Within GGA-PBE, ScBS2O (space group Cc) (remark: doubtful: the cell and its end members may not have kept one structure) is found to have an enthalpy of mixing ΔH_mix from the R-3c end members ScBO3 and ScBS3 of 5.773 meV atom⁻¹.